Computed values

LDA predicts that a Cl dopant on a S site (next to 3 Cr and 1 Mg) in Cr3InMg2S8 [R-3m] (1/16 substitution) (remark: not the ground state; doubtful: it includes the strain energy of another functional's geometry) has a substitution energy of 0.18 eV.
r2SCAN+D3(BJ) gives a Te dopant on a S site (site 2 of 3) in Sr2SiS4 [P21/m] (1/16 substitution) a substitution energy of 1.44 eV.
SCAN+rVV10 gives Cd substituting for Pd in PdSe2 [Pa-3] (1 in 8) (remark: doubtful: it includes the strain energy of another functional's geometry) a substitution energy of -0.08 eV.
r2SCAN+rVV10 gives a Pt dopant on a Mg site in trirutile magnesium tantalate (1/4 substitution) a substitution energy of 7.41 eV.